First-principles data

crystal & system & method & remark & ionization potential (IP) [eV] \\
\hline
ZrS$_{2}$ & nanosheet & DFT-r2SCAN & - & 6.8 \\
GaB$_{3}$N$_{2}$P$_{2}$ & nanosheet, -1% in-plane uniaxial strain perpendicular to the shortest lattice vector & DFT-PBEsol & - & 5.2 \\
Ge$_{2}$SeTe & nanosheet & DFT (LDA) & doubtful & 4.3 \\